Computed values

| Compound | Case | Theory | Remark | Result |
|---|---|---|---|---|
| 4-atom molybdenum cluster supported on α-cristobalite SiO₂(101) with Si-H groups at a coverage of 4.9 nm⁻² | most stable configuration found, no reaction with the surface | HSE06+D3(BJ)//r2SCAN+rVV10 | the same calculation in r2SCAN+rVV10 missed its lab check; rests on an intact structure that is metastable against reacting with the surface; the heaped form may be barely stable, or a saddle | average adatom–adatom binding energy per atom of the cluster, isolated-adatom reference (positive = attractive) 1.86 eV; average energy per atom needed to remove all atoms of the cluster from the surface to vacuum as free atoms 2.24 eV; ΔE of fission into supported clusters of size 2 and 2 2.91 eV |
| a 2-atom Ag cluster on bare Si(100), with buckled dimers (p(2×2)) | lowest form found, unreacted with the surface | HSE06+D3(BJ)//r2SCAN+rVV10 | the same calculation in r2SCAN+rVV10 missed its lab check; may include a change of the surface itself; the program warned about an electronic state | average adatom–adatom binding energy per atom of the cluster, isolated-adatom reference (positive = attractive) 0.07 eV; energy required to detach a single atom from the cluster onto the bare surface as an isolated adatom 0.15 eV; average energy per atom needed to remove all atoms of the cluster from the surface to vacuum as free atoms 2.62 eV |
| Ru(0001)-supported Mn4 cluster | most stable configuration found, no reaction with the surface | GGA-PBEsol | the same calculation in r2SCAN+rVV10 missed its lab check | average adatom–adatom binding energy per atom of the cluster, isolated-adatom reference (positive = attractive) 0.17 eV; energy required to detach a single atom from the cluster onto the bare surface as an isolated adatom 0.23 eV; average energy per atom needed to remove all atoms of the cluster from the surface to vacuum as free atoms 4.16 eV; ΔE of fission into supported clusters of size 2 and 2 0.50 eV |
| Au cluster with 3 atoms on a free-standing MoS₂ single layer containing V_S at one in 16 top S sites | most stable configuration found, no reaction with the surface | rev-vdW-DF2 | the same calculation in r2SCAN+rVV10 missed its lab check; each separated part has a vacancy of its own | average adatom–adatom binding energy per atom of the cluster, isolated-adatom reference (positive = attractive) -0.38 eV; energy required to detach a single atom from the cluster onto the bare surface as an isolated adatom -0.63 eV |